First-principles data

Formula  System  Theory  Atomic spin population (Voronoi partitioning) [electrons]  s-projected spin magnetization within the atom's PAW sphere [electrons]  p-projected spin magnetization within the atom's PAW sphere [electrons]  d-orbital spin population in the atom's PAW sphere [electrons]
monoclinic hafnia  Si-on-Hf substitution adjacent to a Nb-on-Hf substitution, charge -1, spin 1, about C1 symmetry, nucleus: Nb with 7 O at 2.10 to 2.31 Å, part of the defect and with the most spin  HSE06  1.471  0.010  0.013  1.394